We ran DFT (LDA) on a neutral S-on-Ge antisite in Y8Ge3PS4 (R-3m) (32-atom cell) and found that its density of states within about 0.4 eV of the Fermi level is 0.263 states/eV per atom. We ran PET-OMat-S (machine-learned potential) on trigonal Ru2RhCo5 (P3m1, #156) and found that its shear modulus (Hill average) is 113.0 GPa, its Young's modulus (Hill average) is 282.7 GPa, its elastic constant C11 is 353.4 GPa, its elastic constant C12 is 117.9 GPa, its elastic constant C13 is 98.88 GPa and its elastic constant C33 is 365.8 GPa. When Ag4Ga3 (Fmm2) is calculated with DFT (r2SCAN) (remark: doubtful: the k-mesh, or the interpolation on it, may be too coarse), the lattice constant a is 3.972 Å and the lattice constant b is 4.135 Å. When the tetragonal LaIrSn3 (100) surface (I4mm, #107) (9.5 Å film) is calculated with optB88-vdW, the work function is 4.17 eV. We ran PBEsol+DMFT on the (11-20) surface of Co2Ni2InSb (P-6m2) (8.5 Å film) (remark: not the ground state) and found that its largest lasting moment of a d shell in the paramagnet is 1.079 μB, its largest instantaneous moment of a d shell is 1.656 μB and its mass enhancement of the quasiparticles is 2.645. We ran vdW-DF2 on Pb substituting for Sn in In3SnBi (P-1) (1 in 6) and found that its density of states within about 0.4 eV of the Fermi level is 0.443 states/eV per atom. When the tetragonal MgYSc (100) surface (P4/nmm, #129) (6.7 Å film) is calculated with v2-sregTM, the density of states within about 0.2 eV of the Fermi level is 1.612 states/eV per atom. We ran hybrid DFT (HSE06) on orthorhombic NaSi6 (Cmcm, #63) and found that its formation energy is 0.06 eV/atom. When hexagonal BaZnGa (P63/mmc, #194) is calculated with hybrid DFT (HSE06), the density of states within about 0.4 eV of the Fermi level is 0.723 states/eV per atom. When the tetragonal Ir5Pt (110) surface (P4/mmm, #123) (7.7 Å film) is calculated with DFT-PBEsol (remark: doubtful), the density of states within about 0.2 eV of the Fermi level is 1.408 states/eV per atom. When the monoclinic Hg3Zn2Te5 (100) surface (C2, #5) (20.0 Å film) is calculated with DFT (r2SCAN), the surface energy is 0.41 J/m2. We ran DFT-PBEsol on the tetragonal Pu2Ni2In (100) surface (P4/mbm, #127) (3.5 Å film) (remark: not the ground state) and found that its surface energy is 1.41 J/m2. When Ag_Y (q = 0) in rhombohedral Ca3Y3AgS8 (R-3m, #166) (30-atom cell) is calculated with hybrid DFT (HSE06), the calculated widest gap near the Fermi level is 0.699 eV and the calculated gap between filled and empty levels is 0.419 eV. We ran r2SCAN+D3(BJ) on Sc substituting for W (next to 2 S and 4 Se) in W3ReSSe7 (P1) (1 in 6) (remark: doubtful: the cell's symmetry or starting geometry may have kept it from a lower structure) and found that its substitution energy is -1.19 eV. When the tetragonal AgInSe2 (110) surface (8.6 Å film) is calculated with DFT-PBEsol, the electron affinity is 4.56 eV. When the tetragonal InTe (101) surface (I4/mcm, #140) (5.4 Å film) is calculated with MS2 (remark: doubtful: it includes the strain energy of another functional's geometry), the surface energy is 0.20 J/m2. When the (11-20) surface of Na2ScO6I (R-3) (8.2 Å film) is calculated with DFT-PBEsol, the ionization energy is 6.31 eV. We ran PBEsol+DMFT on the tetragonal MnPd4 (001) surface (I4/m, #87) (3.9 Å film) (remark: not the ground state) and found that its largest lasting moment of a d shell in the paramagnet is 4.259 μB and its largest instantaneous moment of a d shell is 4.317 μB. We ran r2SCAN+D3(BJ) on Mo substituting for Sn in Ti3Sn (Pm-3m) (1 in 8) (remark: doubtful: it includes the strain energy of another functional's geometry) and found that its substitution energy is 1.30 eV. When the monoclinic Li2TaO3 (010) surface (C2/m, #12) (13.2 Å film) is calculated with DFT (r2SCAN), the surface energy is 1.91 J/m2. When Te_As (next to 3 Al and 1 In) in orthorhombic In4Al3As7 (Imm2, #44) (1 in 14) is calculated with SOGGA (remark: doubtful), the substitution energy is 0.76 eV. When La_V in scheelite LuVO4 (12.5% La) is calculated with DFT (r2SCAN), the net spin moment of the cell is 2 μB. We ran DFT-PBEsol on Mg2LaZn2Sn2 (R-3m) and found that its calculated band gap is 0.00 eV. When monoclinic MgCd2ZnO4 (C2/m, #12) is calculated with MACE-MPA-0 (machine-learned potential) (remark: without LO-TO splitting), the highest zone-center phonon frequency is 468 cm-1. We ran DFT (r2SCAN) on a neutral Zr vacancy (11-fold site) in Zr6Al2P (P-62m) (27-atom cell) and found that its mean outward shift of the defect site's first shell of neighbours is -0.101 Å and its largest shift of a host atom is 0.337 Å. When Lu_Mg in NaCl-type MgSe (1 in 27) is calculated with hybrid DFT (HSE06) (remark: doubtful), the substitution energy is -0.48 eV. We ran rev-vdW-DF2 on As_Te (3-fold site) in orthorhombic BaYAgTe3 (Cmcm, #63) (1 in 18) (remark: doubtful: it includes the strain energy of another functional's geometry) and found that its substitution energy is 1.43 eV. When a (010) slab of Ti4Fe2As3 (about 11 Å thick ({10-10} on the underlying hexagonal axes)) is calculated with DFT (r2SCAN), the net magnetic moment is 0.57 μB/atom. We ran r2SCAN+rVV10 on Zn_Au (next to 5 Au, 4 Sc and 1 V) in tetragonal ScVAu4 (P4/mmm, #123) (1 in 16) and found that its density of states within about 0.4 eV of the Fermi level is 0.434 states/eV per atom, its spin polarisation near the Fermi level is 33.15 %, its net spin moment of the cell is 7.65 μB and its largest spin moment on one atom is 2.211 μB. We ran SCAN+rVV10 on the (100) surface of HgGeSe (P21/m) (15.7 Å film) and found that its work function is 4.36 eV. We ran MS1 on the rhombohedral NiCu3Al (11-20) surface (R3m, #160) (9.1 Å film) and found that its density of states within about 0.2 eV of the Fermi level is 0.431 states/eV per atom and its largest spin moment on one atom is 1.008 μB. When As_S in a sheet of YZnPS (1 in 8) is calculated with DFT (r2SCAN), the net spin moment of the cell is 1 μB and the largest spin moment on one atom is 0.480 μB.